Q: What does r²SCAN give for YbY2RhPd2Pb3 (Amm2)?
A: The ΔHf is -0.78 eV atom⁻¹.

Q: What does r²SCAN give for rhombohedral Li2HgZnF6 (R3)?
A: The first-neighbor distance r(Li–F) is 1.93 Å, the first-neighbor distance r(Zn–F) is 2.00 Å and the first-neighbor distance r(Hg–F) is 2.22 Å.

Task: estimate the r²SCAN result for tetragonal Ca2MgZn4Ga3 (P-4m2).
Answer: abs. cross section per particle volume (small sphere in water, 400–700 nm) 16 μm²/μm³ and abs. cross section per particle volume (small sphere in water, 700–1350 nm) 6.6 μm²/μm³

Task: estimate the r²SCAN result for tetragonal CaZrTiIr2 (I-4m2).
Answer: ρλ figure of merit along the worst transport axis 19.2 ×10⁻¹⁶ Ω m²

Q: What does r²SCAN give for ZrCo4Ga (F-43m)?
A: The electric field gradient Vzz at Zr is 0.00 ×10²¹ V/m², the electric field gradient Vzz at Co is -4.81 ×10²¹ V/m², the cobalt electric field gradient (EFG) asymmetry parameter is 0.00, the unsigned quadrupole coupling constant (QCC) of Co is 48.8 MHz, the highest Co NQR frequency is 10.5 MHz and the electric field gradient Vzz at Ga is 0.00 ×10²¹ V/m².

Q: What does r²SCAN give for hexagonal Fr2GdF6 (P-62m)?
A: The unscreened free-electron (Drude) plasma energy is 0.63 eV, the minimum principal-axis bare plasma energy ħω_p,min is 0.29 eV, the lowest plasmon energy is 0.91 eV, the above-plasmon transparency window width is 0.12 eV, the total solar absorptance of an opaque surface is 91 % and the T_lum (film thickness 10 nm) is 99 %.

Q: What does r²SCAN give for monoclinic LiPt(SO4)2 (C2/m)?
A: The ΔHf is -1.30 eV atom⁻¹.

Q: What does r²SCAN give for orthorhombic Sc2AgZn3 (Pmm2)?
A: The Sc 3d orbital occupancy per atom is 2.1, the occupied Sc 3d band center relative to the Fermi level is -1.70 eV, the Ag 4d orbital occupancy per atom is 9.8, the occupied Ag 4d band center relative to the Fermi level is -5.32 eV, the Zn 3d orbital occupancy per atom is 9.9 and the occupied Zn 3d band center relative to the Fermi level is -7.34 eV.

Q: What does r²SCAN+rVV10 give for monoclinic Sn3BrCl5 (C2/m)?
A: The electric field gradient Vzz at Br is -21.2 ×10²¹ V/m², the bromine electric field gradient (EFG) asymmetry parameter is 0.59, the unsigned quadrupole coupling constant (QCC) of Br is 158 MHz and the highest Br NQR frequency is 83.8 MHz.

Task: estimate the r²SCAN result for rhombohedral Cu8ZnIn3 (R3m).
Answer: NN Cu–Cu separation 2.45 Å, first-neighbor distance r(Cu–In) 2.81 Å and first-neighbor distance r(Cu–Zn) 2.82 Å

Task: estimate the r²SCAN result for orthorhombic Ni6CuAl5 (Immm).
Answer: single-crystal elastic constant C11 320 GPa, single-crystal elastic constant C12 167 GPa, single-crystal elastic constant C13 52.5 GPa, single-crystal elastic constant C22 202 GPa, single-crystal elastic constant C23 166 GPa and single-crystal elastic constant C33 317 GPa

Q: What does r²SCAN give for monoclinic Ba2NpNbO6 (C2/m)?
A: The ΔHf is -3.24 eV atom⁻¹.

Task: estimate the r²SCAN result for rhombohedral BiBO3 (R-3c).
Answer: first-neighbor distance r(B–O) 1.38 Å and first-neighbor distance r(Bi–O) 2.37 Å

Q: What does r²SCAN give for Ti5NbZn6 (Immm)?
A: The mean net atomic charge of Ti from Bader analysis is 1.04 e, the mean net atomic charge of Nb from Bader analysis is 0.30 e and the mean net atomic charge of Zn from Bader analysis is -0.92 e.

Task: estimate the r²SCAN result for tetragonal VNi12Ge3 (P4/mmm).
Answer: average volume of vanadium atoms by Bader partitioning 9.0 Å³, average volume of nickel atoms by Bader partitioning 10.8 Å³ and average volume of germanium atoms by Bader partitioning 12.4 Å³

Task: estimate the r²SCAN result for tetragonal RhZnGe (I4/mmm).
Answer: abs. cross section per particle volume (small sphere in water, 400–700 nm) 12 μm²/μm³ and abs. cross section per particle volume (small sphere in water, 700–1350 nm) 6.2 μm²/μm³